Al₃InB₄As₈ (Cm), S_As (site 6 of 8), 1 of 24 replaced
functional: DFT-r2SCAN
density of states within about 0.4 eV of the Fermi level: 0.104 states/eV per atom

Ni₄La₂SbAs₃ (P-4m2), Si_Sb, 1 of 4 replaced
functional: DFT-HSE06
density of states within about 0.4 eV of the Fermi level: 0.390 states/eV per atom

AlGa₃Pt₄Ca₂ (P-4m2)
functional: rev-vdW-DF2
density of states within about 0.4 eV of the Fermi level: 0.415 states/eV per atom

Sn₂InAg₅Au₄ (P3m1), Zn_Sn (site 1 of 2), 1 of 8 replaced
functional: DFT-r2SCAN
density of states within about 0.4 eV of the Fermi level: 0.285 states/eV per atom

Al₃InZn₄Sr₂ (P-4m2), V_Al⁰ (4-fold site), 30 atoms per supercell
functional: DFT-r2SCAN
density of states within about 0.4 eV of the Fermi level: 0.407 states/eV per atom

Ga₇AuLa₂ (P-4m2), Heᵢ⁰, 30 atoms per supercell
functional: r2SCAN+D4
density of states within about 0.4 eV of the Fermi level: 0.266 states/eV per atom

Sc6Si2Te3Se (P-1), neutral Te-on-Sc antisite (next to 1 Se, 2 Si and 3 Te), 36-atom cell
functional: rev-vdW-DF2
density of states within about 0.4 eV of the Fermi level: 0.379 states/eV per atom

SnGa₃IrScY₂Ge (Pm)
functional: DFT-PBEsol
density of states within about 0.4 eV of the Fermi level: 0.320 states/eV per atom
shear modulus (Hill average): 60.66 GPa
Young's modulus (Hill average): 150.4 GPa
highest zone-centre vibration of the computed cell: 230.6 cm⁻¹
energy of mixing from Y2ScIrGa3Ge2 and Y2ScIrGa3Sn2 in the Amm2 structure: 7.850 meV/atom
Poisson's ratio (Hill average): 0.240

MnCoO4 (Imma), Cr substituting for Mn, 1 in 4
functional: DFT-r2SCAN
remark: doubtful: the average over energy may be far from the value at the Fermi level itself, and can even change the other way
density of states within about 0.4 eV of the Fermi level: 0.280 states/eV per atom
spin polarisation near the Fermi level: -32.71 %

Ni₂CoAl₁₂ (C2/m)
functional: vdW-DF2
density of states within about 0.4 eV of the Fermi level: 0.370 states/eV per atom

CsCl-type InY
functional: r2SCAN+SOC
density of states within about 0.4 eV of the Fermi level: 0.534 states/eV per atom

Ir₃Hf₅ (P6₃/mcm), Ti_Hf (8-fold site), 1 of 20 replaced
functional: HSE12
density of states within about 0.4 eV of the Fermi level: 0.641 states/eV per atom

AlFeCo₂ (Fm-3m), Li_Co, 25% Li substitution
functional: r2SCAN+SOC
density of states within about 0.4 eV of the Fermi level: 0.404 states/eV per atom
net spin moment of the cell: 8.972 μB
largest spin moment on one atom: 2.911 μB
largest orbital moment on one atom, in size: 0.045 μB

β1-Cu3Al (Fm-3m), Hg substituting for Al, 1 in 8
functional: DFT (LDA)
density of states within about 0.4 eV of the Fermi level: 0.261 states/eV per atom

Rh₈WV₃ (C2/m)
functional: DFT-r2SCAN
density of states within about 0.4 eV of the Fermi level: 1.003 states/eV per atom
energy of mixing from WRh2 and VRh2 in the I4/mmm structure: 0.802 meV/atom

Cu₃AsSe₄ (P-43m), Sb_Se, 1 of 16 replaced
functional: DFT (LDA)
density of states within about 0.4 eV of the Fermi level: 0.483 states/eV per atom

Y4O (Pm-3m), neutral O vacancy, 35-atom cell
functional: DFT-PBEsol
density of states within about 0.4 eV of the Fermi level: 1.109 states/eV per atom

Ru₆Ti₂C (Fm-3m)
functional: DFT-r2SCAN
density of states within about 0.4 eV of the Fermi level: 0.925 states/eV per atom

VTa₂N₃ (P-6m2), C_N (next to 6 Ta), 1 of 12 replaced
functional: optPBE-vdW
density of states within about 0.4 eV of the Fermi level: 0.278 states/eV per atom

Ir₃Cr (Pm-3m), Pd_Cr, 1 of 8 replaced
functional: DFT-r2SCAN
density of states within about 0.4 eV of the Fermi level: 0.784 states/eV per atom
spin polarisation near the Fermi level: 19.67 %
net spin moment of the cell: 8.642 μB
largest spin moment on one atom: 2.437 μB

PtRu (P4/nmm)
functional: vdW-DF3-opt2
density of states within about 0.4 eV of the Fermi level: 0.928 states/eV per atom

InAu₅ (R32), Pb_In, 1 of 4 replaced
functional: DFT-r2SCAN
remark: doubtful
density of states within about 0.4 eV of the Fermi level: 0.322 states/eV per atom

ZrTi5C6 (P-3m1)
functional: DFT-PBEsol
density of states within about 0.4 eV of the Fermi level: 0.166 states/eV per atom

WNbTiO₈ (Amm2), Zr_Nb, 1 of 4 replaced
functional: DFT-r2SCAN
remark: doubtful: two programs disagree under PBEsol
density of states within about 0.4 eV of the Fermi level: 0.270 states/eV per atom
net spin moment of the cell: 4.995 μB
largest spin moment on one atom: 0.866 μB